Computed values

compound & method & remark & adatom adsorption energy, E_ads = E(slab+atom) − E(slab) − E(atom) [eV] \\
\hline
single Mn adatom on clean GaAs(110) & HSE06+D3(BJ)//r2SCAN+rVV10 & the same calculation in r2SCAN+rVV10 missed its lab check on metal adatoms & -2.088 \\
single In adatom on clean NiAl(110) & rev-vdW-DF2 & the same calculation in r2SCAN+rVV10 missed its lab check on metal adatoms & -2.639 \\